Calculated properties

r2SCAN+rVV10 predicts that Rb6OCl4 (R-3c) has an elastic constant (C11) of 26.6 GPa, an elastic constant (C12) of 10.4 GPa, an elastic constant (C13) of 10.8 GPa, an elastic constant (C33) of 36.9 GPa, an elastic constant (C44) of 11.8 GPa and an elastic constant (C14) of -0.6 GPa.